Calculated properties

We ran r2SCAN on an In atom (neighbours O at 2.01, 2.04, 2.12 and 2.14 Å; nearest metal Zn at 2.90 Å; 4.53 Å from the defect) at an O vacancy (charge +1; the missing O was bonded to 1 In, 1 Ga and 2 Zn; nearest metals Ga at 1.8 Å, In at 2.3 Å, Zn at 2.3 Å, Zn at 2.5 Å and Zn at 3.4 Å) in amorphous phase of In-Ga-Zn-O with 4:1:1 cation stoichiometry (remark: not checked against measurements; a learned potential made the glass; it may ionize in a larger cell; this method's Ga and In couplings were 30 to 70% too small in two measured radicals; the isotropic part lacks core polarization; this form is never the stable one in HSE06) and found that its isotropic ¹¹⁵In hyperfine coupling is 113 MHz, its principal ¹¹⁵In hyperfine value (smallest in size) is 110 MHz, its principal ¹¹⁵In hyperfine value (middle in size) is 110 MHz and its principal ¹¹⁵In hyperfine value (largest in size) is 119 MHz.
When an In atom (neighbours O at 2.08, 2.09, 2.10, 2.22 and 2.38 Å; nearest metal Ga at 2.92 Å; 2.24 Å from the defect) at an O vacancy (charge +1; the missing O was bonded to 2 In and 2 Ga; nearest metals Ga at 2.1 Å, In at 2.2 Å, In at 2.2 Å, Ga at 2.6 Å and Ga at 3.1 Å) in a-In-Ga-O (cation ratio In:Ga = 1:5) is calculated with LAK on r2SCAN geometries (remark: not checked against measurements; a learned potential made the glass; the isotropic part lacks core polarization; this form is never the stable one in HSE06), the isotropic ¹¹⁵In hyperfine coupling is 1223 MHz, the principal ¹¹⁵In hyperfine value (smallest in size) is 1172 MHz, the principal ¹¹⁵In hyperfine value (middle in size) is 1177 MHz and the principal ¹¹⁵In hyperfine value (largest in size) is 1319 MHz.
When an In atom (neighbours O at 2.07, 2.09, 2.12 and 2.26 Å; nearest metal Ga at 2.81 Å; 2.02 Å from the defect) at an O vacancy holding one H (charge 0; as H on metal; the missing O was bonded to 2 In, 1 Ga and 1 Zn; nearest metals Zn at 1.9 Å, Ga at 1.9 Å, In at 2.0 Å, In at 2.4 Å and Zn at 3.2 Å) in amorphous InGaZnO4 (cooled at 3 K/ps) is calculated with LAK on r2SCAN geometries (remark: not checked against measurements; a learned potential made the glass; it may ionize in a larger cell; the isotropic part lacks core polarization; this form is never the stable one in HSE06), the isotropic ¹¹⁵In hyperfine coupling is 1438 MHz, the principal ¹¹⁵In hyperfine value (smallest in size) is 1369 MHz, the principal ¹¹⁵In hyperfine value (middle in size) is 1376 MHz and the principal ¹¹⁵In hyperfine value (largest in size) is 1570 MHz.
We ran HSE06 on r2SCAN geometries on an In atom (neighbours O at 2.10, 2.13, 2.15, 2.21 and 2.38 Å; nearest metal Zn at 3.00 Å; 2.2 Å from the defect) at an O vacancy (charge +1; the missing O was bonded to 1 In and 2 Zn; nearest metals Zn at 1.7 Å, Zn at 2.2 Å, In at 2.2 Å, Zn at 2.8 Å and In at 3.2 Å) in amorphous In-Ga-Zn oxide (In:Ga:Zn = 1:1:2) (remark: not checked against measurements; a learned potential made the glass; it may ionize in a larger cell; this method's Ga and In couplings were 30 to 70% too small in two measured radicals; the isotropic part lacks core polarization; this form is never the stable one in HSE06) and found that its isotropic ¹¹⁵In hyperfine coupling is 796 MHz, its principal ¹¹⁵In hyperfine value (smallest in size) is 771 MHz, its principal ¹¹⁵In hyperfine value (middle in size) is 772 MHz and its principal ¹¹⁵In hyperfine value (largest in size) is 845 MHz.
When an In atom (neighbours O at 2.14, 2.15, 2.16, 2.18, 2.18 and 2.24 Å; nearest metal Ga at 3.04 Å; 4.72 Å from the defect) at an O vacancy (charge +1; the missing O was bonded to 2 In and 1 Ga; nearest metals Ga at 1.7 Å, In at 1.9 Å, In at 2.7 Å, Ga at 3.1 Å and Ga at 3.2 Å) in amorphous In-Ga oxide (In:Ga = 1:1) is calculated with LAK on r2SCAN geometries (remark: not checked against measurements; a learned potential made the glass; the isotropic part lacks core polarization; this form is never the stable one in HSE06), the isotropic ¹¹⁵In hyperfine coupling is 60.7 MHz, the principal ¹¹⁵In hyperfine value (smallest in size) is 57.5 MHz, the principal ¹¹⁵In hyperfine value (middle in size) is 57.6 MHz and the principal ¹¹⁵In hyperfine value (largest in size) is 67.1 MHz.
We ran HSE06 on r2SCAN geometries on an In atom (neighbours O at 2.04, 2.11, 2.14, 2.20 and 2.25 Å; nearest metal Zn at 3.06 Å; 4.73 Å from the defect) at an O vacancy (charge +1; the missing O was bonded to 1 In, 1 Ga and 2 Zn; nearest metals Zn at 1.9 Å, Zn at 1.9 Å, Ga at 2.0 Å, In at 2.4 Å and In at 3.3 Å) in amorphous phase of In-Ga-Zn-O with 2:3:1 cation stoichiometry (remark: not checked against measurements; a learned potential made the glass; the structure isn't a minimum in HSE06; this method's Ga and In couplings were 30 to 70% too small in two measured radicals; the isotropic part lacks core polarization; this form is never the stable one in HSE06) and found that its isotropic ¹¹⁵In hyperfine coupling is 48.7 MHz, its principal ¹¹⁵In hyperfine value (smallest in size) is 48.2 MHz, its principal ¹¹⁵In hyperfine value (middle in size) is 48.4 MHz and its principal ¹¹⁵In hyperfine value (largest in size) is 49.5 MHz.
We ran r2SCAN on an In atom (neighbours O at 2.09, 2.17, 2.25 and 2.31 Å; H at 2.09 Å; nearest metal In at 2.94 Å; 1.97 Å from the defect) with the most spin in its sphere at an O vacancy holding one H (charge 0; as H on metal; the missing O was bonded to 3 In and 1 Ga; nearest metals In at 2.0 Å, Ga at 2.1 Å, In at 2.2 Å, In at 2.3 Å and Zn at 3.2 Å) in amorphous phase of In-Ga-Zn-O with 3:1:2 cation stoichiometry (remark: not checked against measurements; a learned potential made the glass; it may ionize in a larger cell; this method's Ga and In couplings were 30 to 70% too small in two measured radicals; the isotropic part lacks core polarization; this form is never the stable one in HSE06) and found that its isotropic ¹¹⁵In hyperfine coupling is 2301 MHz, its principal ¹¹⁵In hyperfine value (smallest in size) is 2241 MHz, its principal ¹¹⁵In hyperfine value (middle in size) is 2245 MHz and its principal ¹¹⁵In hyperfine value (largest in size) is 2417 MHz.
When an In atom (neighbours O at 2.14, 2.14, 2.15, 2.18 and 2.22 Å; nearest metal Zn at 3.02 Å; 4.5 Å from the defect) at an O vacancy (charge +1; the missing O was bonded to 3 In and 1 Zn; nearest metals In at 2.1 Å, In at 2.3 Å, Zn at 2.6 Å, In at 2.7 Å and Zn at 2.9 Å) in amorphous phase of In-Ga-Zn-O with 3:1:1 cation stoichiometry is calculated with HSE06 on r2SCAN geometries (remark: not checked against measurements; a learned potential made the glass; it may ionize in a larger cell; this method's Ga and In couplings were 30 to 70% too small in two measured radicals; the isotropic part lacks core polarization; this form is never the stable one in HSE06), the isotropic ¹¹⁵In hyperfine coupling is 157 MHz, the principal ¹¹⁵In hyperfine value (smallest in size) is 156 MHz, the principal ¹¹⁵In hyperfine value (middle in size) is 157 MHz and the principal ¹¹⁵In hyperfine value (largest in size) is 157 MHz.